DFT-HSE06 predicts that the (110) face of cubic IrRhZnSn in F-43m (11.0 Å thick film) has a mean density of states in a window of roughly ±0.2 eV centred on EF of 0.333 states/eV per atom.
DFT-r2SCAN predicts that the (100) surface of NbWMo2 in Immm (11.1 Å film) has a mean density of states in a window of roughly ±0.2 eV centred on EF of 0.812 states/eV per atom.
DFT-r2SCAN gives the (10-10) face of hexagonal BaIrGa₂ in P6₃/mmc (3.7 Å thick film) a mean density of states in a window of roughly ±0.2 eV centred on EF of 0.690 states/eV per atom.
vdW-DF2 gives the (100) face of tetragonal MnNi₃ in I4/mmm (5.2 Å thick film) (remark: not the ground state) a mean density of states in a window of roughly ±0.2 eV centred on EF of 1.318 states/eV per atom, a spin polarization near the Fermi level of -30.73 % and a maximum local spin moment of 3.772 μB.
TASK predicts that a (110) surface slab of Zr₃RuO (~9 Å thick, indexed on the ordered crystal's axes) has a mean density of states in a window of roughly ±0.2 eV centred on EF of 0.636 states/eV per atom.
r2SCAN+rVV10 predicts that the (10-10) face of C14 TiCr₂ (12.5 Å thick film) has a mean density of states in a window of roughly ±0.2 eV centred on EF of 0.945 states/eV per atom.
DFT-PBEsol gives the (0001) face of rhombohedral RhPt₃Sb₈ in R-3 (3.7 Å thick film) a mean density of states in a window of roughly ±0.2 eV centred on EF of 0.416 states/eV per atom.
DFT-PBEsol predicts that the (110) surface of SrMg4 in I4/m (5.1 Å film) has a mean density of states in a window of roughly ±0.2 eV centred on EF of 0.673 states/eV per atom.
DFT (LDA) predicts that the (100) face of tetragonal LaRuSn₃ in I4mm (9.5 Å thick film) (remark: doubtful) has a mean density of states in a window of roughly ±0.2 eV centred on EF of 0.652 states/eV per atom.
r2SCAN+SOC gives the (100) face of tetragonal BaMgPt₂Al in I-4m2 (6.4 Å thick film) a mean density of states in a window of roughly ±0.2 eV centred on EF of 0.430 states/eV per atom.
MS-B86bl gives the (110) face of cubic MgAg₂In in Fm-3m (7.0 Å thick film) a mean density of states in a window of roughly ±0.2 eV centred on EF of 0.326 states/eV per atom.
DFT-r2SCAN gives the (110) face of tetragonal TiIr₄Al₅ in P4/mmm (4.2 Å thick film) a mean density of states in a window of roughly ±0.2 eV centred on EF of 0.703 states/eV per atom.
DFT-r2SCAN predicts that the (001) face of orthorhombic TbNiAl₂ in Cmcm (3.4 Å thick film) has a mean density of states in a window of roughly ±0.2 eV centred on EF of 1.297 states/eV per atom, a spin polarization near the Fermi level of -26.91 % and a maximum local spin moment of 5.943 μB.
DFT-PBEsol gives the (001) face of tetragonal Co₄Pt₃ in I4/mmm (12.5 Å thick film) a mean density of states in a window of roughly ±0.2 eV centred on EF of 1.091 states/eV per atom, a spin polarization near the Fermi level of -49.73 % and a maximum local spin moment of 1.871 μB.
DFT-PBEsol gives the (010) surface of TiIr2 in Cmmm (17.7 Å film) a mean density of states in a window of roughly ±0.2 eV centred on EF of 0.732 states/eV per atom.
DFT-r2SCAN predicts that the (100) surface of MgLaIrGe2 in I-4m2 (12.5 Å film) has a mean density of states in a window of roughly ±0.2 eV centred on EF of 0.472 states/eV per atom.